First-principles data

Crystal & Symmetry & Case & Theory & Remark & Result \\
\hline
Ga$_3$AlSb$_2$As$_2$ & Pmm2, orthorhombic & (100)-plane biaxial strain: +3%, cell clamped out of plane & r2SCAN & doubtful: the gap is so narrow that the bands may be crossed or inverted & theoretical energy gap 0.10 eV \\
CsCNO & Pnma & - & MACE-MPA-0 (machine-learned potential) & - & formation enthalpy -1.12 eV atom⁻¹ \\